Computed values

- Ba4SiGeTe8 (space group Pm, no. 6): PBEsol+D3(BJ) (remark: doubtful: it includes the strain energy of another functional's geometry) formation energy referenced to the P21/m phases of Ba2SiTe4 and Ba2GeTe4 0.817 meV atom⁻¹